According to rev-vdW-DF2//r2SCAN+rVV10, atomic S adsorbed on α-cristobalite SiO2(101) with 2.4 OSiMe3 and 2.4 OH per nm² (coverage 0.61 per nm², reacted: CH3S (with CH3 from the surface, on Si)) (remark: not checked against measurements; one of several forms of this termination; other products may be lower) has a reaction energy for chemisorption from the gas, with reaction at the surface (negative = exothermic) of -3.33 eV.